r²SCAN+U, with Eu³⁺ and U = 5 eV run on La₂EuO₃I₃ [Pmmn], U: 5, valence: 3 finished: position of the highest occupied 4f level (r2SCAN+U) = -5.1 eV, bottom of the unoccupied 4f states (r2SCAN+U) = 0.7 eV